DFT results

compound; space group; theory; CBM effective mass [mₑ]
silicon dichloride; C2/c, no. 15; r2SCAN+rVV10; 2.70
CaPb(BO3)2; R-3, no. 148; r²SCAN; 1.00
CsGdSe4; P4/nbm, no. 125; r2SCAN+rVV10; 0.54
Ba3AlO4F; Pnma, no. 62; r²SCAN; 0.95